According to PBEsol, LaCuAl3 (I4mm) has a formation enthalpy of -0.47 eV/atom.

At the r2SCAN+U level, CuFe3O6 (#206) shows a shear modulus of elasticity of 80 GPa and a modulus of elasticity in tension of 211 GPa.